Calculated properties

ScSbTe (P4/nmm) was studied in r²SCAN, where its ρ_calc equals 5.896 g/cm^3, its mean nearest-neighbour distance equals 2.945 Å, its cell parameter a equals 4.084 Å, its c lattice constant equals 9.940 Å and its mean Te-site bond distance (CN = 5) equals 2.904 Å.
CuAuSrGe2 (I-4m2) was studied in PET-OMat-S (machine-learned potential) (remark: without LO-TO splitting), where its highest optical phonon frequency at Γ equals 199 cm⁻¹.
Within AM05, NbLaBa2O6 (C2/m) (uniaxial [100] strain of +2%) (remark: without LO-TO splitting) is found to have a highest optical phonon frequency at Γ of 752 cm⁻¹.
Within PBEsol, Pd2NbTi3 (P4/mmm) (remark: without LO-TO splitting) is found to have a highest optical phonon frequency at Γ of 270 cm⁻¹.